First-principles data

NaLiSc2Te4 (P4/mmm) was studied in PBE, where its N(E) within ~0.4 eV of E_F equals 0.222 states/eV per atom. Within PBEsol, tetragonal RuNiAl3(100) surface (#107) (10.7-Å-thick slab) is found to have a mean nearest-neighbour distance of 2.470 Å, a slab thickness between the outermost nuclei of 9.523 Å and a minimum atomic pair distance r_min of 2.340 Å.